DFT results

According to r²SCANh, triclinic Bi4Ge5O18Ru [#1] has a net spin moment of 0.00 μB/atom.